Computed values

* copper oxide (Cu₂O) (space group Pn3̄m), Ru in an interstitial position, at the chemical-potential limit giving the lowest formation energy, Δμ(Ru) = -0.45 eV (elemental reference): r2SCAN with HSE06 band edges (remark: a lower state may be missing; not checked against measurements) formation energy at the VBM for charge state +2 3.30 eV, formation energy at the VBM for charge state -1 6.00 eV
* ordered Ga₀.₁₂₅Al₀.₈₇₅N (space group Cm), Mo in an interstitial position, ordered alloy, under the most favorable growth conditions for the defect, Δμ_Mo = -0.16 eV relative to the elemental phase: r2SCAN with HSE06 band edges (remark: a lower state may be missing; an unsure finite-size correction; not checked against measurements) formation energy at the VBM for charge state +6 0.60 eV, formation energy at the VBM for charge state +4 1.23 eV, formation energy at the VBM for charge state +3 1.78 eV, formation energy at the VBM for charge state +2 3.65 eV, defect formation energy with EF halfway between the VBM and CBM 8.88 eV
* LiNbO3-type LiTaO₃, Cl in an interstitial position, at the chemical-potential limit giving the lowest formation energy, Δμ(Cl) = -1.2 eV (elemental reference): r2SCAN with HSE06 band edges (remark: a lower state may be missing; an unsure finite-size correction; not checked against measurements) formation energy at the VBM for charge state +5 -2.90 eV, formation energy at the VBM for charge state +4 -1.96 eV
* gallium phosphide (GaP), Ni in an interstitial position, at the chemical-potential limit giving the lowest formation energy, Δμ(Ni) = -0.46 eV (elemental reference): r2SCAN with HSE06 band edges (remark: a lower state may be missing; the defect may not keep this charge in a larger cell; not checked against measurements) formation energy at the VBM for charge state -1 4.49 eV
* wurtzite BeO (space group P63mc), B on O's site, in the growth that favours it most, with chemical potentials relative to the elements of -0.16 eV for B and -5.95 eV for O: r2SCAN with HSE06 band edges (remark: an unsure finite-size correction; not checked against measurements) formation energy at the VBM for charge state +5 -9.05 eV, formation energy at the VBM for charge state +4 -6.49 eV, formation energy at the VBM for charge state +3 -5.13 eV, formation energy at the VBM for charge state -3 26.24 eV
* C-type Sc₂O₃, O-site S, best-case growth conditions for incorporation, μ_S = 0 eV and μ_O = -2.6 eV with the elemental standard states as zero: r2SCAN with HSE06 band edges (remark: not checked against measurements) formation energy at the VBM for charge state +2 -1.60 eV, formation energy at the VBM for charge state 0 2.18 eV, defect formation energy with EF halfway between the VBM and CBM 2.18 eV
* tungsten oxide (WO₃) (space group P2₁/c), Zn in an interstitial position, at the chemical-potential limit giving the lowest formation energy, Δμ(Zn) = -1.3 eV (elemental reference): r2SCAN with HSE06 band edges (remark: a lower state may be missing; not checked against measurements) formation energy at the VBM for charge state +2 -4.76 eV, defect formation energy with EF halfway between the VBM and CBM -1.66 eV
* HfZrO4 (space group P-1), In on Hf's site, an ordered alloy, in the growth that favours it most, with chemical potentials relative to the elements of -2.98 eV for In and -9.21 eV for Hf: r2SCAN with HSE06 band edges + a polaron self-interaction correction (remark: not checked against measurements) formation energy at the VBM for charge state 0 2.12 eV
* zinc-blende InP (space group F-43m), interstitial Cu, in the growth that favours it most, with chemical potentials relative to the elements of 0 eV for Cu: r2SCAN+rVV10 with HSE06 band edges + a hydrogenic model with r2SCAN's band mass (remark: a lower state may be missing; not checked against measurements) formation energy at the VBM for charge state 0 1.73 eV
* aluminum nitride (AlN), Al-site Ti, best-case growth conditions for incorporation, μ_Ti = -1.06 eV and μ_Al = -0.42 eV with the elemental standard states as zero: r2SCAN with HSE06 band edges (remark: not checked against measurements) formation energy at the VBM for charge state +1 -1.73 eV, formation energy at the VBM for charge state 0 2.15 eV, formation energy at the VBM for charge state -1 7.15 eV, formation energy at the VBM for charge state -2 13.32 eV, defect formation energy with EF halfway between the VBM and CBM 1.07 eV
* cubic SrTiO₃, Mg in an interstitial position, at the chemical-potential limit giving the lowest formation energy, Δμ(Mg) = -0.56 eV (elemental reference): r2SCAN with HSE06 band edges (remark: a lower state may be missing; not checked against measurements) formation energy at the VBM for charge state +2 -2.96 eV, defect formation energy with EF halfway between the VBM and CBM 0.37 eV
* paratellurite (TeO₂), O-site As, best-case growth conditions for incorporation, μ_As = -0.78 eV and μ_O = -1.58 eV with the elemental standard states as zero: r2SCAN with HSE06 band edges (remark: not checked against measurements) formation energy at the VBM for charge state +3 -2.70 eV, formation energy at the VBM for charge state +2 -0.14 eV, formation energy at the VBM for charge state +1 1.64 eV, formation energy at the VBM for charge state 0 4.03 eV, formation energy at the VBM for charge state -1 6.22 eV
* alpha-Ga₂O₃, Cl in an interstitial position, at the chemical-potential limit giving the lowest formation energy, Δμ(Cl) = -1.2 eV (elemental reference): r2SCAN with HSE06 band edges (remark: a lower state may be missing; an unsure finite-size correction; not checked against measurements) formation energy at the VBM for charge state +5 -0.16 eV, formation energy at the VBM for charge state +4 1.34 eV, formation energy at the VBM for charge state +3 2.01 eV
* zinc indium gallium oxide (ZnInGaO₄) (space group R3m), Zn-site P, best-case growth conditions for incorporation, μ_P = -1.35 eV and μ_Zn = -0.21 eV with the elemental standard states as zero: r2SCAN with HSE06 band edges (remark: an unsure finite-size correction; not checked against measurements) formation energy at the VBM for charge state +3 -7.37 eV, defect formation energy with EF halfway between the VBM and CBM -2.83 eV
* alpha-SnO (space group P4/nmm), Cu in an interstitial position, at the chemical-potential limit giving the lowest formation energy, Δμ(Cu) = -0.03 eV (elemental reference): r2SCAN+rVV10 with HSE06 band edges + a hydrogenic model with r2SCAN's band mass (remark: an unsure finite-size correction; a lower state may be missing; not checked against measurements) formation energy at the VBM for charge state 0 1.89 eV
* zinc blende AlP (space group F4̄3m), Al-site In, best-case growth conditions for incorporation, μ_In = -0.76 eV and μ_Al = -1.49 eV with the elemental standard states as zero: r2SCAN with HSE06 band edges (remark: not checked against measurements) formation energy at the VBM for charge state 0 0.12 eV, defect formation energy with EF halfway between the VBM and CBM 0.12 eV
* ordered In₀.₇₅Al₀.₂₅As (space group P4̄3m), Al-site Cr, chemically ordered alloy, growth conditions giving the lowest formation energy, Δμ(Cr) = -0.08 eV, Δμ(Al) = -0.49 eV with respect to elemental Cr and Al: r2SCAN+rVV10 with HSE06 band edges (remark: the defect may not keep this charge in a larger cell; not checked against measurements) formation energy at the VBM for charge state +2 1.65 eV
* 2H-MoS₂ (space group P6₃/mmc), Mo-site Al, μi = μi(pure element) for every species: HSE06 (remark: a lower state may be missing; a hybrid suits this metal reservoir poorly; not checked against measurements) formation energy at the VBM for charge state -2 4.50 eV
* B-Ta₂O₅, Ag in an interstitial position, μi = μi(pure element) for every species: HSE06 (remark: a lower state may be missing; an unsure finite-size correction; not checked against measurements) formation energy at the VBM for charge state +5 -3.89 eV
* anatase TiO₂, Co in an interstitial position, at the chemical-potential limit giving the lowest formation energy, Δμ(Co) = 0 eV (elemental reference): r2SCAN with HSE06 band edges (remark: a lower state may be missing; not checked against measurements) formation energy at the VBM for charge state +4 -8.32 eV, formation energy at the VBM for charge state +3 -7.21 eV, formation energy at the VBM for charge state +2 -5.10 eV, formation energy at the VBM for charge state +1 -2.08 eV, defect formation energy with EF halfway between the VBM and CBM -1.77 eV
* B-Nb₂O₅ (space group C2/c), Ru in an interstitial position, μi = μi(pure element) for every species: HSE06 (remark: a lower state may be missing; an unsure finite-size correction; a hybrid suits this metal reservoir poorly; not checked against measurements) formation energy at the VBM for charge state +6 -11.09 eV
* indium nitride (InN), Ni in an interstitial position, at Δμ(Ni) = -0.6 eV vs. the element: r2SCAN with HSE06 band edges (remark: an unsure finite-size correction; a lower state may be missing; not checked against measurements) formation energy at the VBM for charge state +2 0.97 eV, defect formation energy with EF halfway between the VBM and CBM 1.65 eV
* polar orthorhombic HfO₂ (space group Pca2₁), W in an interstitial position, μi = μi(pure element) for every species: HSE06 (remark: a lower state may be missing; a hybrid suits this metal reservoir poorly; not checked against measurements) formation energy at the VBM for charge state +1 4.17 eV, formation energy at the VBM for charge state 0 8.61 eV
* zinc oxide (ZnO), O-site Cl, best-case growth conditions for incorporation, μ_Cl = -2.07 eV and μ_O = -3.28 eV with the elemental standard states as zero: r2SCAN with HSE06 band edges + a hydrogenic model with r2SCAN's band mass (remark: not converged with the cell's size; not checked against measurements) formation energy at the VBM for charge state 0 0.75 eV